1. bare C54-phase TiSi2(001), reaction Mo(cht)(CO)3 → C10H7MoO3* + H* (by C-H scission; Mo(cht)(CO)3 = tricarbonyl(cycloheptatriene)molybdenum), in-plane cell area 1.57 nm²: RPBE//r2SCAN+rVV10 (remark: r2SCAN+rVV10 missed its lab check on barriers; a lower path may exist; a lower, reacted state exists; includes a rearrangement of the surface; other bonds change too; the adsorbed molecule has a nearly broken bond; the slab has a lower form) surface reaction barrier starting from the adsorbed state 1.44 eV
2. H-covered Si(001)-2×1, strained by −3.0% in its plane, reaction SiCl2(g) + H* → SiHCl2* (insertion in a surface bond) at a surface Si atom, 2.22 nm² cell: HSE06-D3(BJ)//r2SCAN+rVV10 (remark: not checked against measurements) barrier height referenced to the adsorbed state 0.68 eV, transition-state energy relative to the separated reactants -0.19 eV, E_a,rev 1.96 eV, E_a,overall (largest energy increase from any state to a later one) 0.68 eV
3. a-SiO2 with 4.1 OH/nm², reaction O-H* + (O)2GaEt* → (O)3Ga* + C2H6 (later ligand exchange; following O-H* + GaEt3 → O-GaEt2* + C2H6 and then O-H* + O-GaEt2* → (O)2GaEt* + C2H6; the grafted Ga is bonded to two O of the surface), in-plane supercell area 1.45 nm²: r2SCAN+rVV10 (remark: this method missed its lab check on barriers; may be largely strain; one patch of a glass that a learned potential made) forward reaction barrier, E_a,fwd 1.80 eV, reverse activation energy from the adsorbed products 1.19 eV
4. a-HfO2 with 6.7 OH/nm², etch step *Hf + *OH + HF(g) + H2O(g) → *Hf-F + H2O(g) + H2O(g) (HF turning OH into H2O, with H2O as the proton's relay), 1.19 nm² slab cell: RPBE//r2SCAN+rVV10 (remark: not checked against measurements; one patch of a glass that a learned potential made; the barrier may be largely the molecule's release from another site) E(TS) − E(adsorbed state) 0.41 eV, transition-state energy relative to the separated reactants -0.34 eV, reverse activation energy from the adsorbed products 0.37 eV
5. H-terminated Si(001)-(2×1) except at the reaction site, reaction NH3(g) → NH2* + H* (dissociative adsorption; NH2 goes to the Si atom and H to the Ge atom) at the two atoms of one dimer (bare Si and bare Ge), in-plane supercell area 2.36 nm²: HSE06-D3(BJ)//r2SCAN+rVV10 (remark: r2SCAN+rVV10 missed its lab check on barriers) barrier height referenced to the adsorbed state 1.09 eV, transition-state energy relative to the separated reactants -0.38 eV, E_a,rev 1.63 eV
6. a-Al2O3 (7.2 OH/nm²), reaction O-H* + SiHCl3 → O-SiCl3* + H2, in-plane cell area 1.11 nm²: r2SCAN+rVV10 (remark: this method missed its lab check on barriers; a higher saddle may lie on the way; includes a surface proton's move; one patch of a glass that a learned potential made; other bonds change too; the slab has a lower form) surface reaction barrier starting from the adsorbed state 0.66 eV
7. GaN(0001) with co-adsorbed H on surrounding sites, reaction GaCH3(g) + NH2* → NH(GaH(CH3))* (insertion in a surface bond) at a surface Ga atom, 75% H coverage of the top-layer atoms, H bonded to a neighbouring Ga, lateral cell area 1.05 nm²: r2SCAN+rVV10 (remark: not checked against measurements; a higher saddle may lie on the way; the surface rearranged as it relaxed) barrier height referenced to the adsorbed state 2.47 eV, transition-state energy relative to the separated reactants -0.63 eV, E_a,rev 1.62 eV
8. H-terminated 4H-SiC(0001) with bilayer steps, reaction Al(CH3)3(g) + H* → Al(CH3)2* + CH4(g) (exchange with a surface group; the two bonds swap partners) at a surface C atom at a step's edge, in-plane supercell area 2.62 nm²: r2SCAN+rVV10 (remark: not checked against measurements) barrier height referenced to the adsorbed state 1.80 eV, transition-state energy relative to the separated reactants 1.31 eV, reverse activation energy from the adsorbed products 2.06 eV, E_a,overall incl. desorption (largest energy increase from any state to a later one) 1.80 eV
9. clean tungsten (110) surface, reaction SiH2(NEt2)2 → SiH(NEt2)2* + H* (SiH2(NEt2)2 = bis(diethylamino)silane), in-plane cell area 1.13 nm²: rev-vdW-DF2//r2SCAN+rVV10 (remark: r2SCAN+rVV10 missed its lab check on barriers; crowded by its periodic images) surface reaction barrier starting from the adsorbed state 0.10 eV
10. borophosphosilicate glass with three B and two P to 14 Si (modelled as Si28B6P4O75), reaction P-O + H2O → P-OH + H-O of one molecule with one P-O bond, at the bond with the lowest transition state found: r2SCAN on r2SCAN+rVV10 geometries (remark: barely checked against measurements; the glass is a bond-switching model; probably about 0.2 eV too low, to judge by coupled cluster on molecules; a higher saddle may lie on the way; the H passes by way of another atom; includes the molecule's move from another atom, where it may react more easily) activation barrier ΔE‡ referenced to the molecule's most stable precursor state at the bond 1.25 eV
11. Si0.75Ge0.25(001) 2×1, H-covered, strained to Si, −1.0%, reaction SiCl2(g) + H* → SiHCl2* (insertion in a surface bond) at a surface Si atom, in-plane supercell area 2.36 nm²: rev-vdW-DF2//r2SCAN+rVV10 (remark: not checked against measurements; one random arrangement of the alloy) barrier height referenced to the adsorbed state 0.66 eV, transition-state energy relative to the separated reactants 0.10 eV, E_a,rev 1.82 eV, E_a,overall (largest energy increase from any state to a later one) 0.66 eV
12. amorphous Si3N4 with 4.3 F and 4.3 NH per nm², etch step (*N)2SiF2 + FNO(g) → (*N)SiF3 + *N(NO) (FNO breaking the Si-N back bond; once the site has reacted with 1 HF), at the Si that starts bonded to F at 1.58, F at 1.58, N at 1.72 and N at 1.74 Å, whose 1.72 Å bond breaks, 1.16 nm² cell: rev-vdW-DF2//r2SCAN+rVV10 (remark: r2SCAN+rVV10 missed its lab check on barriers; a lower path may exist; its edge-sharing tetrahedra may be unusually reactive; one patch of a glass that a learned potential made; one site of one small amorphous model; the surface is metastable, as it has a lower form) E_act (adsorbed reactants → TS) 0.66 eV, transition-state energy relative to the separated reactants 0.25 eV, E_a,rev 1.21 eV, overall activation barrier ΔE‡ (largest uphill difference between any state and a subsequent one) 0.66 eV